First-principles data

At the r²SCAN level, Ti3Nb2Si4 in P21/c shows an imaginary part of the interband dielectric function at 3 eV of 14 and an imaginary part of the interband dielectric function at 5 eV of 9.9.
At the r²SCAN level, Ca6RhAg2 in P-62m shows an imaginary part of the interband dielectric function at 0.5 eV of 72, an imaginary part of the interband dielectric function at 0.75 eV of 56, an imaginary part of the interband dielectric function at 1 eV of 38, an imaginary part of the interband dielectric function at 1.25 eV of 23, an imaginary part of the interband dielectric function at 1.5 eV of 17 and an imaginary part of the interband dielectric function at 2 eV of 10.
According to r²SCAN, Ti4MnAl3 in P4/mmm has an imaginary part of the interband dielectric function at 0.5 eV of 56, an imaginary part of the interband dielectric function at 0.75 eV of 41, an imaginary part of the interband dielectric function at 1 eV of 38, an imaginary part of the interband dielectric function at 1.25 eV of 30, an imaginary part of the interband dielectric function at 1.5 eV of 26 and an imaginary part of the interband dielectric function at 2 eV of 22.
At the r²SCAN+rVV10 level, HgGaBr in P3m1 shows an imaginary part of the interband dielectric function at 0.5 eV of 0.00, an imaginary part of the interband dielectric function at 0.75 eV of 0.00, an imaginary part of the interband dielectric function at 1 eV of 0.00, an imaginary part of the interband dielectric function at 1.25 eV of 0.01, an imaginary part of the interband dielectric function at 1.5 eV of 1.5 and an imaginary part of the interband dielectric function at 2 eV of 4.8.
According to r²SCAN, Ru5CuGa6 in Immm has an imaginary part of the interband dielectric function at 0.5 eV of 76, an imaginary part of the interband dielectric function at 0.75 eV of 36, an imaginary part of the interband dielectric function at 1 eV of 20, an imaginary part of the interband dielectric function at 1.25 eV of 16, an imaginary part of the interband dielectric function at 1.5 eV of 18 and an imaginary part of the interband dielectric function at 2 eV of 17.
According to r²SCAN, Pd6BP in P-31c has an imaginary part of the interband dielectric function at 3 eV of 11 and an imaginary part of the interband dielectric function at 5 eV of 7.5.
At the r²SCAN level, ZrCoNiSn in F-43m shows an imaginary part of the interband dielectric function at 3 eV of 16 and an imaginary part of the interband dielectric function at 5 eV of 12.
According to r²SCAN, Y4As2PSe in P2/m has an imaginary part of the interband dielectric function at 0.5 eV of 2.4, an imaginary part of the interband dielectric function at 0.75 eV of 0.53, an imaginary part of the interband dielectric function at 1 eV of 0.24, an imaginary part of the interband dielectric function at 1.25 eV of 0.17, an imaginary part of the interband dielectric function at 1.5 eV of 0.72 and an imaginary part of the interband dielectric function at 2 eV of 4.8.
According to r²SCAN, ZrTi3In2N2 in P3m1 has an imaginary part of the interband dielectric function at 0.5 eV of 45, an imaginary part of the interband dielectric function at 0.75 eV of 35, an imaginary part of the interband dielectric function at 1 eV of 29, an imaginary part of the interband dielectric function at 1.25 eV of 28, an imaginary part of the interband dielectric function at 1.5 eV of 27 and an imaginary part of the interband dielectric function at 2 eV of 22.
According to r²SCAN, LaPd2PtSi in P4mm has an imaginary part of the interband dielectric function at 3 eV of 13 and an imaginary part of the interband dielectric function at 5 eV of 6.2.
According to r²SCAN, BaIr4B4 in P42/n has an imaginary part of the interband dielectric function at 3 eV of 16 and an imaginary part of the interband dielectric function at 5 eV of 9.1.
At the r²SCAN level, Mn2VAl in P4/mmm shows an imaginary part of the interband dielectric function at 0.5 eV of 21, an imaginary part of the interband dielectric function at 0.75 eV of 30, an imaginary part of the interband dielectric function at 1 eV of 23, an imaginary part of the interband dielectric function at 1.25 eV of 22, an imaginary part of the interband dielectric function at 1.5 eV of 23 and an imaginary part of the interband dielectric function at 2 eV of 19.
According to r²SCAN, In3Ga12Sn in P4/mmm has an imaginary part of the interband dielectric function at 0.5 eV of 202, an imaginary part of the interband dielectric function at 0.75 eV of 110, an imaginary part of the interband dielectric function at 1 eV of 64, an imaginary part of the interband dielectric function at 1.25 eV of 56, an imaginary part of the interband dielectric function at 1.5 eV of 44 and an imaginary part of the interband dielectric function at 2 eV of 23.
At the r²SCAN level, YAu2ZnAl in I-4m2 shows an imaginary part of the interband dielectric function at 0.5 eV of 77, an imaginary part of the interband dielectric function at 0.75 eV of 36, an imaginary part of the interband dielectric function at 1 eV of 18, an imaginary part of the interband dielectric function at 1.25 eV of 15, an imaginary part of the interband dielectric function at 1.5 eV of 16 and an imaginary part of the interband dielectric function at 2 eV of 6.3.
At the r²SCAN+rVV10 level, CuTa2Se5 in Cmcm shows an imaginary part of the interband dielectric function at 3 eV of 8.3 and an imaginary part of the interband dielectric function at 5 eV of 8.0.
At the r²SCAN level, MgZr3 in I4/mmm shows an imaginary part of the interband dielectric function at 3 eV of 16 and an imaginary part of the interband dielectric function at 5 eV of 6.0.
According to r²SCAN, TiCr2B2 in I4/mmm has an imaginary part of the interband dielectric function at 0.5 eV of 58, an imaginary part of the interband dielectric function at 0.75 eV of 44, an imaginary part of the interband dielectric function at 1 eV of 40, an imaginary part of the interband dielectric function at 1.25 eV of 33, an imaginary part of the interband dielectric function at 1.5 eV of 28 and an imaginary part of the interband dielectric function at 2 eV of 29.
According to r²SCAN, La2Ru2Cu in Immm has an imaginary part of the interband dielectric function at 3 eV of 20 and an imaginary part of the interband dielectric function at 5 eV of 7.9.
At the r²SCAN level, Rh2Ga in P63/mmc shows an imaginary part of the interband dielectric function at 3 eV of 10 and an imaginary part of the interband dielectric function at 5 eV of 7.5.
At the r²SCAN level, La2Au4SnGe3 in P-4m2 shows an imaginary part of the interband dielectric function at 0.5 eV of 50, an imaginary part of the interband dielectric function at 0.75 eV of 25, an imaginary part of the interband dielectric function at 1 eV of 22, an imaginary part of the interband dielectric function at 1.25 eV of 24, an imaginary part of the interband dielectric function at 1.5 eV of 27 and an imaginary part of the interband dielectric function at 2 eV of 21.
According to r²SCAN, ZrFeAl in Imma has an imaginary part of the interband dielectric function at 3 eV of 13 and an imaginary part of the interband dielectric function at 5 eV of 7.6.
According to r²SCAN, Y3Ir2Si4 in C2/m has an imaginary part of the interband dielectric function at 3 eV of 14 and an imaginary part of the interband dielectric function at 5 eV of 8.9.
According to r²SCAN, YScPdZn in P4mm has an imaginary part of the interband dielectric function at 3 eV of 7.7 and an imaginary part of the interband dielectric function at 5 eV of 9.3.
According to r²SCAN, Ag7ZnAl4 in C2/m has an imaginary part of the interband dielectric function at 0.5 eV of 39, an imaginary part of the interband dielectric function at 0.75 eV of 18, an imaginary part of the interband dielectric function at 1 eV of 21, an imaginary part of the interband dielectric function at 1.25 eV of 23, an imaginary part of the interband dielectric function at 1.5 eV of 22 and an imaginary part of the interband dielectric function at 2 eV of 18.
At the r²SCAN level, Sr2MgNi2 in Immm shows an imaginary part of the interband dielectric function at 3 eV of 9.2 and an imaginary part of the interband dielectric function at 5 eV of 1.9.
According to r²SCAN, MgHf2TiN4 in Imma has an imaginary part of the interband dielectric function at 3 eV of 3.4 and an imaginary part of the interband dielectric function at 5 eV of 4.8.
At the r²SCAN level, ScIrAl5 in P4/mmm shows an imaginary part of the interband dielectric function at 3 eV of 13 and an imaginary part of the interband dielectric function at 5 eV of 9.4.
According to r²SCAN, Nb5Pd2 in I4/mmm has an imaginary part of the interband dielectric function at 0.5 eV of 103, an imaginary part of the interband dielectric function at 0.75 eV of 68, an imaginary part of the interband dielectric function at 1 eV of 51, an imaginary part of the interband dielectric function at 1.25 eV of 34, an imaginary part of the interband dielectric function at 1.5 eV of 25 and an imaginary part of the interband dielectric function at 2 eV of 26.
At the r²SCAN level, Mo2Cr in P-3m1 shows an imaginary part of the interband dielectric function at 0.5 eV of 17, an imaginary part of the interband dielectric function at 0.75 eV of 15, an imaginary part of the interband dielectric function at 1 eV of 33, an imaginary part of the interband dielectric function at 1.25 eV of 49, an imaginary part of the interband dielectric function at 1.5 eV of 48 and an imaginary part of the interband dielectric function at 2 eV of 45.
At the r²SCAN+rVV10 level, AuIn4S3 in Pmmn shows an imaginary part of the interband dielectric function at 3 eV of 9.2 and an imaginary part of the interband dielectric function at 5 eV of 7.4.
According to r²SCAN, Ti4Co2Pt3 in P-3m1 has an imaginary part of the interband dielectric function at 0.5 eV of 59, an imaginary part of the interband dielectric function at 0.75 eV of 36, an imaginary part of the interband dielectric function at 1 eV of 29, an imaginary part of the interband dielectric function at 1.25 eV of 26, an imaginary part of the interband dielectric function at 1.5 eV of 24 and an imaginary part of the interband dielectric function at 2 eV of 23.
According to r²SCAN, Sr3ZnGa2 in Cmmm has an imaginary part of the interband dielectric function at 0.5 eV of 56, an imaginary part of the interband dielectric function at 0.75 eV of 24, an imaginary part of the interband dielectric function at 1 eV of 18, an imaginary part of the interband dielectric function at 1.25 eV of 17, an imaginary part of the interband dielectric function at 1.5 eV of 17 and an imaginary part of the interband dielectric function at 2 eV of 11.